First-principles data

FeMnSSe [Pmm2, orthorhombic], 2D sheet, 1 layer | r2SCAN meta-GGA (remark: doubtful) | magnetization M 0.99 Bohr magnetons per atom
cadmium oxide, film, in (001) orientation,, about 12 Å thick, with Fe for the outermost Cd | DFT (PBEsol) | magnetization M 0.83 Bohr magnetons per atom